DFT results

PET-OMAD-S (machine-learned potential) predicts that MgCu2SiS2Se2 (Fmm2) has a mean atomic volume of 20 Å3/atom. r2SCAN-L predicts that Co2AuCu (P4/mmm) has a mean atomic volume of 13 Å3/atom. HSE06 gives LaAu2Ag2 (I4/mmm) a mean atomic volume of 22 Å3/atom. r2SCAN+rVV10 predicts that WCuNi2 (I-4m2) has a mean atomic volume of 12 Å3/atom. r2SCAN predicts that PbGeTe4 (I422) has a mean atomic volume of 31 Å3/atom. PBEsol predicts that CaZn2P (Cm) has a mean atomic volume of 20 Å3/atom. PET-OMAD-S (machine-learned potential) gives Ag2In (Cmcm) a mean atomic volume of 18 Å3/atom. r2SCAN+D3(BJ)-ATM predicts that ordered Mg0.2Cd0.8Se (R3m) (+1.2% biaxial strain in the (0001) plane) has a mean atomic volume of 28 Å3/atom. HSE06 predicts that LaPdSi (I4_1md) (+1.5% uniaxial strain along [110]) has a mean atomic volume of 22 Å3/atom. r2SCAN predicts that HfZr3W4N4 (I4mm) has a mean atomic volume of 13 Å3/atom. optB88-vdW predicts that Ir2Cd3 (P-3m1) has a mean atomic volume of 20 Å3/atom. PBEsol predicts that Cd2TaAlB8 (P6/mmm) has a mean atomic volume of 10 Å3/atom. SevenNet-l3i5 (machine-learned potential) predicts that TiNb2Mn3 (P4/mmm) has a mean atomic volume of 14 Å3/atom. AM05 predicts that YAsTe (P4/nmm) has a mean atomic volume of 24 Å3/atom. HSE06 gives Y2FeZnC (P4/mmm) (+1.2% uniaxial strain along [110]) a mean atomic volume of 18 Å3/atom. HSE06 predicts that InB4Sb5 (Imm2) has a mean atomic volume of 21 Å3/atom. r2SCAN gives PbWF6 (P312) a mean atomic volume of 17 Å3/atom. r2SCAN gives Ti2InC MAX phase (-1.5% uniaxial strain along [0001]) a mean atomic volume of 15 Å3/atom. r2SCAN predicts that LiHfIrGe (F-43m) has a mean atomic volume of 15 Å3/atom. rMS-RPBEl predicts that ScHf3Nb2 (P-62m) has a mean atomic volume of 21 Å3/atom. PBEsol gives CoNiCu4 (P2/m) a mean atomic volume of 11 Å3/atom. mBEEF gives Pb2Sn2Se3Te (Pmmm) a mean atomic volume of 30 Å3/atom. LDA predicts that ordered Hf0.25Zr0.75N (Pmmm) has a mean atomic volume of 11 Å3/atom. SOGGA gives Ta4W (R-3m) (-1.5% uniaxial strain along [11-20]) a mean atomic volume of 17 Å3/atom. PBEsol gives Ti2Pt2Ni2InAl (P-4m2) (at 6 GPa) a mean atomic volume of 14 Å3/atom. PBEsol gives ScTi3 (Cmcm) a mean atomic volume of 18 Å3/atom. LDA gives InCu (P6_3/mmc) a mean atomic volume of 18 Å3/atom. PET-OMAD-S (machine-learned potential) gives SnZrCl6 (R-3) a mean atomic volume of 27 Å3/atom. r2SCAN predicts that InGa5P6 (R3) has a mean atomic volume of 21 Å3/atom. SCAN+rVV10 predicts that BaRh2Sn (R-3m) has a mean atomic volume of 25 Å3/atom. r2SCAN gives Na2SnGeCl6 (R3) a mean atomic volume of 30 Å3/atom. HSEsol gives Y2SH4 (R-3m) a mean atomic volume of 11 Å3/atom.